Computed values

intermetallic Cr₂MnPd₉ (P4/mmm), Zn at the Pd position (site 3 of 4), 1 out of 36 | EV93 | N(E) within ~0.4 eV of EF 1.168 states/eV per atom | spin polarization near EF 39.86 % | maximum atom-resolved spin moment 3.999 μ_B
NpIr₂Si₂ (neptunium iridium silicide) (Cmme) | DFT (PBEsol) (remark: not the ground state) | N(E) within ~0.4 eV of EF 1.606 states/eV per atom | spin polarization near EF 67.99 % | maximum atom-resolved spin moment 3.319 μ_B
Ge₂Se₃ (R3̄m), Sb at the Se position (6-fold site), 1 out of 21 | rVV10 | N(E) within ~0.4 eV of EF 0.476 states/eV per atom
WC-type niobium mononitride (P6̄m2), Ru at the Nb position, 1 out of 18 | r2SCAN meta-GGA | N(E) within ~0.4 eV of EF 0.145 states/eV per atom
Rb₂Mo₃As₃ (rubidium molybdenum arsenide) (P6̄m2), neutral Mo monovacancy (site 2 of 2), supercell size: 32 atoms | HSE06 hybrid DFT | N(E) within ~0.4 eV of EF 0.274 states/eV per atom
intermetallic ZrRuRhGa (F4̄3m), W at the Zr position, 1 out of 8 | MS-B86bl | N(E) within ~0.4 eV of EF 0.429 states/eV per atom
intermetallic La₂Au₃AgAl₄ (P4̄m2), neutral La monovacancy, supercell size: 30 atoms | HSEsol | N(E) within ~0.4 eV of EF 0.426 states/eV per atom
Ti2CrTa3C6 (C2/m), neutral Ta vacancy (site 1 of 2), 24-atom cell | HSE06 hybrid DFT | N(E) within ~0.4 eV of EF 0.193 states/eV per atom | spin polarization near EF 24.02 % | total magnetization of the cell 3.692 μ_B | maximum atom-resolved spin moment 2.068 μ_B
Nb₅Fe₄Si₄ (niobium iron silicide) (I4/m), neutral Nb-on-Si antisite, supercell size: 26 atoms | DFT (PBEsol) | N(E) within ~0.4 eV of EF 0.765 states/eV per atom
La4Pt3Au (Pmm2) | OFR2 | N(E) within ~0.4 eV of EF 0.784 states/eV per atom
Cu2Al3 (P-3m1) | r2SCAN+D3(BJ) | N(E) within ~0.4 eV of EF 0.232 states/eV per atom
NbWS₃Se (P3m1), neutral Se monovacancy (site 1 of 2), supercell size: 48 atoms | r2SCAN+rVV10 (remark: doubtful: the cells may differ in a second way, such as a distortion that only some of them made, so their differences needn't come from the stated change) | N(E) within ~0.4 eV of EF 0.389 states/eV per atom